With PBEsol+SOC, we obtain for HfVNi4Si4 (hafnium vanadium nickel silicide) (Cmmm, no. 65) (on the lattice of HfZrNi4Si4) a magnetic moment of 0.11 μ_B/atom.